DFT results

[HSEsol] monoclinic K₃AlO₃ (C2/m): heat of formation = -2.06 eV atom⁻¹
[r2SCAN meta-GGA] tetragonal NaAlTe₂ (I4/mcm): heat of formation = -0.82 eV atom⁻¹
[r2SCAN meta-GGA] MoNCl3 (P-1): heat of formation = -0.86 eV atom⁻¹
[r2SCAN meta-GGA] SrMg9Zn2 (I41/amd): heat of formation = -0.10 eV atom⁻¹
[r2SCAN meta-GGA] GdCo2B2C (I4/mmm): heat of formation = -0.38 eV atom⁻¹
[r2SCAN meta-GGA] Nb3Tc (Fm-3m): heat of formation = -0.21 eV atom⁻¹
[r2SCAN meta-GGA] monoclinic lead manganite (C2/c): heat of formation = -1.68 eV atom⁻¹
[r2SCAN meta-GGA] rhombohedral Li₄CaP₂ (R-3m): heat of formation = -0.97 eV atom⁻¹
[HSE06+D3] tetragonal CuGaSnS₄ (I-4): heat of formation = -0.59 eV atom⁻¹
[r2SCAN meta-GGA] tetragonal La₂Zn₇Al (P-4m2): heat of formation = -0.41 eV atom⁻¹
[DFT (PBEsol)] orthorhombic AgHf₂₃N₁₂ (Pmm2): heat of formation = -1.24 eV atom⁻¹
[r2SCAN+rVV10] Y2NiIn2Sn4 (Cmmm): heat of formation = -0.52 eV atom⁻¹
[DFT (PBEsol)] orthorhombic zirconium digermanide (Cmcm): heat of formation = -0.70 eV atom⁻¹
[r2SCAN+U] tetragonal SrSmCoO₄ (I4mm): heat of formation = -2.72 eV atom⁻¹
[r2SCAN meta-GGA] cubic MoPd₁₂ (Im-3): heat of formation = 0.01 eV atom⁻¹
[r2SCAN meta-GGA] cubic Cs₂ZnOs(CN)₆ (Fm-3m): heat of formation = -0.26 eV atom⁻¹
[r2SCAN meta-GGA] YPt2Sn (P63/mmc): heat of formation = -1.08 eV atom⁻¹
[r2SCAN meta-GGA] tetragonal Sc₃Ru₂ZnC (P4/mmm): heat of formation = -0.46 eV atom⁻¹
[r2SCAN meta-GGA] orthorhombic Ti₅MnCo₆ (Cmmm): heat of formation = -0.40 eV atom⁻¹
[r2SCAN+rVV10] tetragonal BeCdSi₂P₄ (I-4): heat of formation = -0.32 eV atom⁻¹
[DFT (PBEsol)] orthorhombic YCu₅Sn (Pnma): heat of formation = -0.28 eV atom⁻¹
[r2SCAN+rVV10] hexagonal Zr₂PbN (P6₃/mmc): heat of formation = -1.16 eV atom⁻¹
[r2SCAN meta-GGA] wurtzite-stannite Cu2ZnGeS4 (Pmn21): heat of formation = -0.56 eV atom⁻¹
[r2SCANh] monoclinic Y₁₂Bi₃SbO₂₈ (C2/m): heat of formation = -3.06 eV atom⁻¹
[r2SCAN meta-GGA] orthorhombic BaHf₄N₆ (Cmcm): heat of formation = -1.75 eV atom⁻¹
[HSE06 hybrid DFT] monoclinic ordered AgAlSe₀.₅S₁.₅ (C2): heat of formation = -0.87 eV atom⁻¹
[HSE06 hybrid DFT] Ca8Mn8VSi7O32 (Cm): heat of formation = -2.78 eV atom⁻¹
[r2SCAN meta-GGA] tetragonal Eu₄In₂N (I4₁/amd): heat of formation = -0.77 eV atom⁻¹
[r2SCAN meta-GGA] ScNb2O6 (P21/c): heat of formation = -3.14 eV atom⁻¹
[r2SCAN+rVV10] tetragonal Ag₂MgGeTe₄ (I-4): heat of formation = -0.29 eV atom⁻¹
[r2SCAN+rVV10] triclinic CrRh₇Se₃₆Cl₂₄ (P1): heat of formation = -0.50 eV atom⁻¹
[DFT (PBEsol)] rhombohedral Ta₂NbC₂ (R-3m): heat of formation = -0.67 eV atom⁻¹